DFT results

monoclinic HfO2 in P21/c, La on Hf's site next to interstitial Cu, charge -1, spin 1/2, about C1 symmetry, nucleus: Hf with 7 O at 2.08 to 2.25 Å and 1 Cu at 2.59 Å, 2.59 Å from the atom with the most spin
functional: HSE
remark: hardly checked against measurements for such a metal; this charge is never the stable one; the orbital term is left out, and may be large; the isotropic part lacks core polarization
principal ¹⁷⁷Hf hyperfine value (smallest in size): 9.33 MHz
principal ¹⁷⁷Hf hyperfine value (middle in size): 11.8 MHz
principal ¹⁷⁷Hf hyperfine value (largest in size): 29.7 MHz